Relaxed structures from a DFT study of Mn on Al's site at the Al core of the 30° Shockley partial in AlAs (F-43m)

They can include metastable forms and reference structures, such as a clean host or a free molecule. Learned potentials proposed many of the starting structures, and made any amorphous part.

The defect in the dipole's cell (Al287As288Mn, charge -2, net moment 4 μB), relaxed in r2SCAN:
576
Lattice="21.4726 -19.6914 0.9582 20.3661 19.6914 -0.876 0 0 16.0645" pbc="T T T"
As 12.513 9.425 -0.387
Al 14.853 10.232 -0.255
Al 28.771 10.244 -0.309
As 17.218 6.141 -0.211
As 24.189 6.132 -0.177
Al 26.501 6.948 -0.23
Al 19.542 6.954 -0.176
As 19.516 9.411 -0.188
As 26.468 9.405 -0.232
Al 21.836 10.228 -0.18
As 14.879 12.687 -0.231
Al 24.154 13.507 -0.171
Al 24.26 3.675 -0.123
As 21.84 12.686 -0.142
Al 17.208 13.513 -0.149
As 24.184 15.966 -0.092
Al 15.212 0.411 0.027
As 17.296 15.971 -0.045
Al 19.617 16.804 -0.026
As 12.959 -0.448 0.091
Al 26.901 -2.864 0.214
As 31.703 -3.588 0.343
Al 12.995 -2.908 0.27
Al 10.742 -6.281 0.468
Al 31.679 -6.068 0.453
As 10.757 -3.871 0.473
As 8.403 -7.007 0.6
Al 6.12 -2.883 0.724
Al 34.08 -2.827 0.815
As 6.182 -0.414 0.884
Al 3.933 0.437 0.97
As 41.272 -0.422 1.08
Al 38.973 0.409 1.138
As 34.222 -0.374 1.237
As 4.237 2.888 1.214
Al 6.601 3.681 1.282
As 6.655 6.147 1.374
Al 34.546 3.759 1.492
As 34.583 6.208 1.523
Al 9.002 6.94 1.546
As 32.239 3.022 1.639
Al 11.349 10.275 1.599
As 11.435 2.816 1.659
As 13.705 6.139 1.7
Al 29.955 7.012 1.662
As 29.937 9.457 1.681
Al 13.756 3.677 1.776
Al 27.727 3.68 1.826
As 20.709 6.134 1.839
As 27.663 6.143 1.772
Al 23.027 6.949 1.831
Al 16.038 6.952 1.785
As 16.025 9.409 1.764
As 22.996 9.406 1.823
Al 18.352 10.23 1.82
Al 25.31 10.222 1.785
As 25.303 12.677 1.82
As 9.57 -0.604 1.862
As 30.085 -0.428 1.916
As 18.46 2.861 1.883
As 25.421 2.859 1.891
Al 20.777 3.677 1.897
As 18.369 12.688 1.859
Al 20.691 13.511 1.878
Al 23.068 16.807 1.946
As 23.256 -0.421 2.033
Al 11.758 0.391 2.045
Al 18.609 0.408 2.039
Al 25.564 0.401 1.998
As 20.752 15.97 1.972
As 16.311 -0.414 2.079
As 18.76 -16.815 2.219
Al 21.072 -15.987 2.178
Al 21.136 -6.147 2.247
As 21.075 -3.69 2.175
Al 16.431 -2.871 2.199
Al 23.393 -2.875 2.177
As 21.143 -13.524 2.251
Al 16.526 -12.688 2.314
Al 23.466 -12.705 2.258
As 16.53 -10.232 2.335
As 23.491 -10.243 2.282
Al 18.843 -9.419 2.287
Al 25.82 -9.428 2.323
As 18.82 -6.962 2.266
As 25.812 -6.968 2.29
Al 14.178 -6.161 2.345
As 14.135 -3.704 2.292
As 28.1 -3.686 2.259
Al 30.432 -2.834 2.282
Al 32.223 0.664 2.304
Al 28.144 -6.144 2.355
Al 9.565 -2.984 2.428
As 30.497 -10.272 2.46
Al 11.895 -9.451 2.464
As 11.882 -7.006 2.49
As 32.842 -6.939 2.5
Al 7.245 -6.195 2.623
Al 35.19 -6.153 2.721
As 7.257 -3.75 2.686
As 35.243 -3.693 2.828
Al 7.522 0.4 2.818
Al 37.597 -2.889 2.919
As 2.836 -0.419 2.98
Al 0.547 0.419 3.041
As 37.817 -0.431 3.129
Al 35.512 0.367 3.229
As 7.812 2.83 3.282
As 35.664 2.855 3.456
Al 33.43 7.001 3.549
Al 10.184 3.593 3.601
As 10.181 6.08 3.583
As 12.514 9.42 3.632
Al 31.145 3.822 3.678
As 31.101 6.258 3.667
Al 12.51 6.944 3.686
Al 28.78 10.251 3.705
As 14.947 2.857 3.822
As 28.888 2.858 3.824
As 17.216 6.13 3.806
As 24.192 6.136 3.838
Al 19.54 6.949 3.842
Al 26.504 6.959 3.783
As 19.519 9.407 3.829
As 26.472 9.416 3.784
Al 14.85 10.235 3.758
Al 21.839 10.228 3.836
As 14.871 12.698 3.786
Al 24.167 13.512 3.845
As 21.948 2.859 3.915
Al 17.276 3.673 3.874
Al 24.257 3.678 3.891
As 21.851 12.687 3.874
Al 17.204 13.512 3.869
As 24.221 15.975 3.924
As 19.792 -0.417 4.046
As 26.69 -0.421 4.04
Al 22.091 0.403 4.028
Al 28.998 0.378 3.961
As 17.263 15.971 3.972
Al 19.593 16.803 3.989
Al 15.102 0.405 4.061
As 22.221 -16.809 4.18
Al 17.598 -15.997 4.24
Al 24.553 -15.983 4.187
As 17.6 -3.694 4.206
As 24.574 -3.695 4.204
Al 19.905 -2.873 4.171
Al 26.901 -2.87 4.235
As 12.788 -0.429 4.154
As 17.667 -13.529 4.306
As 24.627 -13.52 4.268
Al 19.982 -12.707 4.267
Al 26.963 -12.708 4.331
As 20 -10.244 4.292
As 26.996 -10.241 4.344
Al 22.321 -9.426 4.286
As 15.35 -6.971 4.34
As 22.305 -6.967 4.262
Al 24.631 -6.153 4.284
Al 17.657 -6.15 4.275
Al 12.958 -2.882 4.29
As 13.066 -10.248 4.447
Al 15.371 -9.425 4.354
Al 29.334 -9.42 4.445
As 29.346 -6.944 4.389
As 31.705 -3.586 4.369
Al 10.702 -6.159 4.49
Al 31.681 -6.073 4.477
As 10.661 -3.689 4.5
As 8.399 -6.991 4.616
Al 6.173 -2.889 4.737
Al 34.087 -2.853 4.832
As 6.378 -0.424 4.853
Al 32.281 0.665 4.894
Al 4.063 0.416 4.963
As 41.213 -0.423 5.106
Al 38.913 0.407 5.18
As 4.26 2.875 5.224
As 34.417 -0.443 5.276
Al 6.614 3.675 5.284
As 6.661 6.143 5.381
Al 34.568 3.749 5.487
As 34.591 6.2 5.536
Al 9.005 6.937 5.558
Al 11.348 10.272 5.617
As 11.4 2.795 5.689
As 32.277 2.999 5.66
As 13.697 6.122 5.72
Al 29.95 7.017 5.693
As 29.935 9.461 5.702
Al 13.738 3.655 5.799
Al 27.717 3.684 5.818
As 27.658 6.146 5.785
Al 16.032 6.942 5.798
Al 23.028 6.948 5.847
As 16.024 9.4 5.772
As 22.995 9.405 5.841
Al 18.35 10.225 5.833
Al 25.309 10.219 5.803
As 25.3 12.673 5.842
As 18.464 2.862 5.9
As 25.412 2.859 5.903
Al 20.78 3.677 5.914
As 20.711 6.133 5.856
As 18.371 12.684 5.87
Al 20.692 13.51 5.889
Al 23.07 16.81 5.948
As 30.273 -0.366 5.961
Al 18.622 0.408 6.033
Al 25.531 0.401 6.029
As 20.754 15.97 5.972
As 16.329 -0.419 6.051
As 23.232 -0.424 6.057
As 18.742 -16.818 6.236
Al 21.06 -15.988 6.196
As 21.069 -3.693 6.192
Al 16.432 -2.874 6.204
Al 23.384 -2.878 6.189
Al 11.631 0.376 6.192
As 21.137 -13.525 6.268
Al 16.53 -12.689 6.329
Al 23.461 -12.701 6.275
As 23.49 -10.239 6.298
Al 18.842 -9.421 6.304
Al 25.821 -9.423 6.341
As 18.818 -6.963 6.286
As 25.818 -6.96 6.306
Al 14.182 -6.165 6.35
Al 21.133 -6.15 6.264
As 14.137 -3.71 6.283
As 28.12 -3.666 6.273
Al 30.458 -2.8 6.315
As 16.53 -10.232 6.355
Al 28.152 -6.131 6.374
As 30.497 -10.276 6.476
Al 11.893 -9.452 6.457
As 11.883 -7.009 6.454
As 32.837 -6.943 6.522
Al 7.241 -6.203 6.648
Al 9.547 -2.984 6.606
As 7.242 -3.761 6.732
Al 35.184 -6.157 6.751
As 35.222 -3.698 6.852
Al 37.575 -2.885 6.949
As 2.857 -0.414 6.944
Al 0.561 0.417 7.022
Al 7.388 0.425 6.964
As 9.563 -0.595 7.144
As 37.76 -0.423 7.186
Al 35.456 0.424 7.33
As 7.78 2.854 7.311
As 35.66 2.889 7.484
Al 10.167 3.6 7.627
As 10.173 6.083 7.602
Al 33.426 7 7.56
As 12.512 9.417 7.648
Al 31.124 3.754 7.676
As 31.11 6.208 7.673
Al 12.506 6.944 7.702
Al 28.77 10.245 7.724
As 14.963 2.859 7.836
As 28.854 2.881 7.831
As 17.217 6.141 7.823
Al 26.5 6.948 7.803
As 19.515 9.411 7.847
As 26.467 9.405 7.801
Al 14.853 10.222 7.768
As 14.882 12.674 7.791
Al 29.033 0.428 7.922
As 21.947 2.856 7.934
Al 17.282 3.685 7.888
Al 24.259 3.675 7.911
As 24.188 6.132 7.856
Al 19.541 6.954 7.857
Al 21.836 10.228 7.853
As 21.839 12.686 7.892
Al 17.207 13.511 7.879
Al 24.154 13.507 7.862
As 24.184 15.965 7.942
As 26.725 -0.413 8.026
As 17.283 15.968 7.975
Al 19.607 16.802 7.996
As 12.96 -0.448 8.124
As 19.766 -0.417 8.07
Al 15.212 0.411 8.059
Al 22.072 0.399 8.053
As 22.224 -16.811 8.188
Al 24.557 -15.986 8.194
As 17.589 -3.69 8.224
As 24.566 -3.693 8.212
Al 19.898 -2.872 8.189
Al 26.888 -2.866 8.236
Al 17.602 -15.994 8.265
As 17.667 -13.527 8.325
As 24.627 -13.524 8.278
Al 19.981 -12.707 8.285
Al 26.965 -12.718 8.343
As 20.001 -10.244 8.308
Al 22.32 -9.427 8.303
As 22.305 -6.967 8.277
Al 24.629 -6.152 8.298
Al 17.649 -6.148 8.292
Al 12.996 -2.908 8.303
As 26.994 -10.25 8.358
Al 15.362 -9.424 8.37
As 15.338 -6.967 8.358
As 29.34 -6.95 8.407
As 31.688 -3.594 8.395
As 13.05 -10.237 8.461
Al 29.33 -9.425 8.461
Al 10.742 -6.281 8.502
Al 31.674 -6.076 8.501
As 10.758 -3.871 8.507
As 8.403 -7.006 8.633
Al 6.12 -2.883 8.758
Al 34.064 -2.841 8.877
As 6.181 -0.415 8.916
Al 3.931 0.436 9.002
As 41.262 -0.424 9.109
Al 38.959 0.401 9.183
As 4.236 2.886 9.247
As 34.222 -0.39 9.288
Al 6.6 3.679 9.315
As 6.653 6.144 9.407
Al 34.543 3.746 9.519
As 34.582 6.198 9.55
Al 9 6.936 9.578
Al 11.346 10.276 9.632
As 11.435 2.816 9.692
As 32.237 3.007 9.674
As 13.705 6.139 9.735
Al 29.955 7.011 9.693
As 29.938 9.456 9.712
Al 13.756 3.677 9.809
As 27.663 6.143 9.804
Al 16.036 6.957 9.818
As 16.021 9.415 9.797
Al 25.309 10.223 9.818
As 9.57 -0.604 9.893
As 18.46 2.862 9.917
As 25.421 2.857 9.923
Al 20.777 3.677 9.931
Al 27.726 3.68 9.861
As 20.709 6.134 9.873
Al 23.026 6.95 9.864
As 22.994 9.407 9.857
Al 18.348 10.234 9.852
As 18.363 12.692 9.892
As 25.302 12.678 9.854
Al 20.685 13.512 9.909
As 30.082 -0.441 9.952
Al 25.565 0.398 10.033
As 20.742 15.971 9.999
Al 23.06 16.806 9.976
As 16.311 -0.414 10.112
As 23.256 -0.422 10.065
Al 11.759 0.391 10.078
Al 18.61 0.409 10.072
Al 21.067 -15.991 10.21
As 21.074 -3.692 10.206
Al 16.432 -2.871 10.232
Al 23.392 -2.877 10.207
As 18.754 -16.821 10.251
As 21.139 -13.528 10.284
Al 16.523 -12.692 10.346
Al 23.462 -12.71 10.29
As 23.485 -10.249 10.313
Al 18.841 -9.422 10.319
As 18.819 -6.964 10.298
As 25.8 -6.976 10.321
Al 21.135 -6.149 10.278
As 14.137 -3.704 10.324
As 28.055 -3.698 10.275
Al 30.379 -2.861 10.329
As 16.528 -10.235 10.366
Al 25.813 -9.435 10.355
Al 14.179 -6.161 10.377
Al 28.129 -6.153 10.389
Al 32.221 0.649 10.358
As 30.495 -10.278 10.493
Al 11.895 -9.451 10.496
As 11.883 -7.007 10.522
As 32.841 -6.945 10.537
Al 9.565 -2.985 10.461
Al 7.244 -6.195 10.655
Al 35.195 -6.147 10.738
As 7.256 -3.75 10.72
As 35.244 -3.725 10.827
Al 7.521 0.4 10.85
Al 37.561 -2.905 10.942
As 2.831 -0.42 11.011
Al 0.54 0.415 11.072
As 37.804 -0.442 11.165
Al 35.501 0.368 11.305
As 7.812 2.829 11.315
As 35.667 2.863 11.483
Al 10.184 3.594 11.634
As 10.181 6.081 11.616
Al 33.431 6.998 11.579
Al 31.144 3.823 11.709
As 31.101 6.259 11.696
Al 12.509 6.949 11.719
As 12.513 9.424 11.665
Al 28.78 10.25 11.737
As 17.214 6.135 11.84
Al 26.505 6.959 11.816
As 26.472 9.416 11.816
Al 14.847 10.25 11.793
As 14.863 12.709 11.82
As 14.948 2.858 11.855
As 21.949 2.858 11.947
As 28.887 2.857 11.856
Al 17.275 3.677 11.907
Al 24.258 3.676 11.924
As 24.193 6.135 11.87
Al 19.538 6.952 11.874
As 19.516 9.411 11.861
Al 21.837 10.23 11.869
As 21.846 12.69 11.906
Al 17.194 13.521 11.902
Al 24.163 13.513 11.877
Al 29.005 0.376 11.996
As 17.251 15.978 12.002
As 24.215 15.976 11.955
Al 19.579 16.802 12.018
As 19.793 -0.418 12.078
As 26.693 -0.423 12.073
Al 15.103 0.406 12.093
Al 22.093 0.402 12.061
As 22.217 -16.812 12.211
Al 24.548 -15.987 12.219
As 17.603 -3.694 12.239
As 24.566 -3.698 12.238
Al 19.908 -2.873 12.205
As 12.789 -0.428 12.186
Al 17.596 -15.993 12.272
As 17.668 -13.526 12.339
As 24.622 -13.526 12.3
Al 19.981 -12.706 12.3
As 19.999 -10.243 12.324
Al 22.319 -9.427 12.319
As 22.302 -6.968 12.295
Al 24.627 -6.155 12.317
Al 17.658 -6.15 12.307
As 31.622 -3.614 12.349
Al 12.959 -2.882 12.322
Al 26.891 -2.874 12.269
Al 26.958 -12.715 12.363
As 26.986 -10.252 12.376
Al 15.372 -9.425 12.386
As 15.351 -6.971 12.372
As 29.326 -6.967 12.418
As 13.067 -10.25 12.477
Al 29.321 -9.433 12.477
Al 10.702 -6.16 12.522
Al 31.646 -6.063 12.494
As 10.662 -3.69 12.532
As 8.399 -6.992 12.648
Al 6.169 -2.889 12.769
Mn 34.022 -2.852 12.869
As 6.376 -0.424 12.885
Al 32.316 0.668 12.949
Al 4.061 0.415 12.994
As 41.211 -0.423 13.139
Al 38.908 0.402 13.211
As 4.259 2.875 13.255
Al 6.613 3.676 13.317
As 34.438 -0.407 13.355
As 6.662 6.143 13.413
Al 34.568 3.749 13.517
As 34.592 6.202 13.567
Al 9.006 6.94 13.591
Al 11.348 10.291 13.645
As 11.401 2.796 13.721
As 32.272 3.011 13.691
Al 29.951 7.018 13.723
As 29.936 9.462 13.734
Al 13.738 3.658 13.832
Al 27.719 3.684 13.849
As 13.696 6.125 13.753
As 27.66 6.146 13.817
Al 16.03 6.95 13.832
As 16.019 9.41 13.808
Al 25.309 10.22 13.835
As 18.464 2.862 13.931
As 25.414 2.858 13.936
Al 20.781 3.677 13.946
As 20.711 6.134 13.887
Al 23.028 6.948 13.878
As 22.994 9.405 13.872
Al 18.347 10.231 13.867
As 18.366 12.689 13.902
As 25.299 12.674 13.873
Al 20.688 13.513 13.922
As 30.284 -0.367 13.99
As 20.747 15.973 14.004
Al 23.065 16.81 13.98
As 16.329 -0.419 14.083
As 23.234 -0.424 14.091
Al 18.623 0.408 14.065
Al 25.534 0.399 14.06
Al 21.057 -15.989 14.227
As 21.072 -3.693 14.228
Al 16.433 -2.874 14.236
Al 23.388 -2.878 14.227
Al 11.631 0.377 14.223
As 18.74 -16.818 14.266
As 21.137 -13.525 14.3
Al 23.46 -12.702 14.307
As 23.489 -10.24 14.33
Al 18.843 -9.419 14.337
As 18.819 -6.962 14.319
As 25.814 -6.962 14.339
Al 21.135 -6.149 14.297
As 14.138 -3.71 14.315
As 28.106 -3.667 14.31
Al 30.448 -2.812 14.304
Al 16.53 -12.686 14.361
As 16.531 -10.23 14.387
Al 25.819 -9.425 14.373
Al 14.183 -6.165 14.382
Al 28.147 -6.131 14.401
As 30.499 -10.273 14.507
Al 11.895 -9.453 14.488
As 11.884 -7.01 14.486
As 32.84 -6.924 14.539
Al 9.546 -2.983 14.636
Al 7.241 -6.204 14.679
Al 35.188 -6.114 14.79
As 7.241 -3.76 14.763
As 35.264 -3.68 14.917
Al 37.576 -2.886 15
As 2.858 -0.414 14.976
Al 7.388 0.426 14.995
Al 0.563 0.418 15.051
As 9.563 -0.594 15.171
As 37.765 -0.416 15.225
Al 35.469 0.474 15.348
As 7.781 2.855 15.344
As 35.67 2.926 15.527
As 10.174 6.086 15.634
Al 33.427 7.002 15.591
Al 10.168 3.602 15.66
Al 31.122 3.764 15.703
As 31.11 6.216 15.707
Al 12.506 6.949 15.733
Al 29.037 0.425 15.937
As 14.963 2.859 15.868
As 28.855 2.88 15.863
Al 17.282 3.685 15.919
As 21.948 2.856 15.966
As 19.766 -0.416 16.102
As 26.728 -0.412 16.061
Al 22.073 0.4 16.085
As 22.224 -16.81 16.219
Al 24.557 -15.985 16.225
Al 19.898 -2.872 16.222
Al 17.612 -15.979 16.297
As 24.629 -13.522 16.31
Al 19.986 -12.7 16.317
As 20.004 -10.239 16.341
Al 22.324 -9.423 16.336
As 22.308 -6.964 16.311
Al 17.649 -6.147 16.325
Al 24.633 -6.149 16.332
As 17.589 -3.69 16.257
As 24.575 -3.69 16.254
As 17.674 -13.515 16.357
Al 26.967 -12.716 16.374
As 26.997 -10.247 16.39
Al 15.363 -9.423 16.403
As 15.339 -6.966 16.391
As 29.344 -6.945 16.435
As 13.051 -10.235 16.494
Al 29.333 -9.421 16.489
